Calculated properties

Formula & Symmetry & Method & Remark & Formation energy [eV per atom] \\
\hline
CsRbHOCl & Cm & HSE06 & - & -1.60 \\
Co$_{3}$GaAl$_{2}$ & P4/mmm & HSE06 & doubtful: it includes the strain energy of another functional's geometry & -0.33 \\
CaIn$_{2}$Ge$_{2}$ & P$\bar{3}$m1 & r2SCAN+D3(BJ)-ATM & doubtful: it includes the strain energy of another functional's geometry & -0.38 \\
CsNaPtAs$_{2}$ & Cmcm & PBEsol & - & -0.47 \\
Hf3RuCu2 & P4/mmm & optB88-vdW & doubtful: it includes the strain energy of another functional's geometry & -0.35 \\
Zr2FePd & P4/mmm & r²SCAN & - & -0.38 \\
NbVO$_{5}$ & P$\bar{1}$ & AM05 & doubtful: it includes the strain energy of another functional's geometry & -2.60 \\
Hf$_{3}$Zr$_{3}$Al$_{2}$C$_{2}$ & Cm & PBEsol & - & -0.63 \\
AlB$_{2}$N$_{2}$P & I$\bar{4}$m2 & PET-OMat-S (machine-learned potential) & - & -0.62 \\
Ce$_{2}$YCd$_{9}$ & Immm & r²SCAN & doubtful: it includes the strain energy of another functional's geometry & -0.30 \\
TiV3C2P2 & P3m1 & PBEsol & - & -0.90 \\
Ti$_{6}$CoCu$_{5}$ & C2/m & r²SCAN & doubtful & -0.11 \\